Calculated properties

HF/TFA (140 °C, 10000 Pa) | B3LYP-D3(BJ) saddle energies with OrbMol vibrations in Eyring rates (remark: the pressure is the additive's, beside 1,000 Pa of HF) | proportion of the nitride etch rate attributable to the co-reactant: 1 | log10 etch rate (nitride, nm/min): -0.10 | decimal logarithm of the selectivity in favour of nitride: 8.09